DFT results

DFT-HSE06 predicts that mercury on the indium site (site 3 of 6) in a sheet of In6Ga2TeSe7 (sublattice concentration 1/12) (remark: doubtful) has an ionisation energy of 6.2 eV.

N12-SX predicts that hexagonal YH3O3 has a computed E_gap of 5.7 eV.

DFT-PBEsol predicts that Zr substituting for Hf in Ba2LaHfO6 in C2/m (1 in 4) has a substitution energy of 0.2 eV.

HISS predicts that the Mn4AlC2As (11-20) surface in P-6m2, no. 187 (5.8 Å thick) (remark: doubtful) has a work function Φ of 4.4 eV.

HSEsol predicts that Ba2ScPd4Sb3 in P-4m2 has a DOS within ~0.4 eV of EF of 0.416 states/eV per atom.

MVS gives a sheet of AsP3 in Cm, no. 8 (4-layer slab) (remark: doubtful) an ionisation energy of 5.7 eV.

DFT-HSE06 gives lead on the lithium site (site 1 of 3) in lithium platinate (Li2PtO3) in C2/m, no. 12 (sublattice concentration 1/12) (remark: doubtful: it includes the strain energy of another functional's geometry) a substitution energy of 5.4 eV.

HISS gives the (010) surface of CoNi2Te2 in Ibam (15.5 Å film) (remark: doubtful: it includes the strain energy of another functional's geometry) a surface energy of 0.4 J m⁻².

DFT-PBEsol gives Sc6Ni3PtCu6 in P-6 a formation energy from the elements of -0.4 eV/atom.

DFT-PBEsol predicts that phosphorus on the carbon site (next to 1 Nb and 3 Ta) in Ta2NbSiC4 in P3m1, no. 156 (sublattice concentration 1/16) has a substitution energy of 0.6 eV.

DFT (LDA) gives a neutral scandium-site vacancy in a sheet of ScSeCl (36-site supercell) (remark: doubtful) an ionisation energy of 6.8 eV.

DFT-r2SCAN gives Rb3Tl2AgO2S in P-4m2, no. 115 a formation energy from the elements of -0.8 eV/atom.

DFT-r2SCAN predicts that arsenic on the selenium site (site 1 of 3) in Hg2Zn6S5Se3 in R3m, no. 160 (sublattice concentration 1/9) has an a-axis length of 3.943 Å, a lattice constant c of 79.17 Å, an average distance from the dopant site to its 4 nearest neighbors of 2.382 Å and a change in average atomic volume of -0.082 %.

PET-OMat-S (machine-learned potential) gives Mg2Pb3Se3S2 in Imm2, no. 44 a formation energy from the elements of -0.8 eV/atom.

r2SCAN+D3(BJ)-ATM+SOC predicts that the (100) surface of BaGaSbF in P4/nmm (7.2 Å film) (remark: doubtful) has a DOS within ~0.2 eV of EF of 0.221 states/eV per atom.

DFT-r2SCAN gives silver on the rhodium site (site 4 of 5) in Rh5Co7 in P3m1, no. 156 (dopant: Ag, 20%) a DOS within ~0.4 eV of EF of 0.858 states/eV per atom, a spin polarisation near the Fermi level of -38.90 %, a net spin magnetisation per cell of 15.92 μB and a largest local spin magnetic moment μ_spin of 2.105 μB.

HISS gives Rb2MoBr5I in I4mm, no. 107 a largest local spin magnetic moment μ_spin of 1.688 μB.

DFT-r2SCAN predicts that a neutral scandium-on-vanadium antisite in ScVCr2O6 in R3, no. 146 (40-atom cell, μi = μi(pure element)) (remark: doubtful) has an energy of formation of -3.1 eV.

DFT-HSE06 gives the La5Se4S (1 0 0) surface in I4/mmm, no. 139 (6.3 Å thick) a computed E_gap of 0.0 eV.

DFT-HSE06 predicts that Hf4PtPd in P4/mmm, no. 123 has an elastic stiffness c33 of 156.7 GPa, an elastic stiffness c44 of 72.24 GPa and a ν_VRH of 0.326.

DFT-r2SCAN gives Co2Fe3Ni3 in P4mm, no. 99 a magnetic moment per atom of 1.8 μB per atom.

DFT-PBEsol gives the RuRh (0001) surface in P-3m1, no. 164 (17.1 Å thick) a work function Φ of 5.2 eV.

DFT-PBEsol predicts that Si5Ge3N16 in P-1, no. 2 has a mean atomic volume of 8 Å3/atom.

DFT-PBEsol gives a neutral fluorine-site vacancy (6-fold site) in Cs2HgF5 in P4/mmm, no. 123 (32-atom cell, μi = μi(pure element)) an energy of formation of 1.2 eV.